SiO₂ on Si(110), Si dangling bond (backed by three Si, a centre of the Pb family) near the interface, 0.8 angstroms inside the silicon from interface 2 by HSE06 hybrid DFT (remark: one site in one model; one charge is only metastable; this method failed its lab check) => vertical (Franck–Condon) transition level from charge state 0 to -1, above EV of Si 1.41 eV, energy gained by relaxing the defect in charge state -1 from the geometry of charge state 0 0.27 eV, vertical (Franck–Condon) transition level from charge state -1 to 0, above EV of Si 0.74 eV, energy gained by relaxing the defect in charge state 0 from the geometry of charge state -1 0.40 eV, total mass-weighted displacement, 0/-1 2.7 amu^½ Å
an O vacancy near the interface of HfO2/SiO2 on Si(001), 0.2 Å into the Si from interface 4, the lower (001) face of Si against SiO2, at a site bonded to 2 Si by HSE06 hybrid DFT (remark: one site in one model; one charge is only metastable; this method missed its lab check) => vertical (Franck–Condon) transition level from charge state -2 to -1, above EV of Si 0.83 eV, energy gained by relaxing the defect in charge state -1 from the geometry of charge state -2 0.48 eV, total mass-weighted displacement, -1/-2 3.5 amu^½ Å